Simulation summary

According to LAK on r2SCAN geometries, an O atom (bonded to 2 In, 1 Ga and 1 Zn; 3.64 Å from the defect) at an O vacancy holding two H (charge +2; as one H on metal and a hydroxyl; the missing O was bonded to 1 In, 1 Ga and 1 Zn; nearest metals In at 2.0 Å, Ga at 2.0 Å, Zn at 2.5 Å, Zn at 2.9 Å and Ga at 2.9 Å) in a-InGaZnO₄ model prepared by cooling at 3 K/ps (remark: such values missed their lab check; a learned potential made the glass; the sign means little, as η is near 1) has a C_Q (e²qQ/h) of ¹⁷O of -2.02 MHz.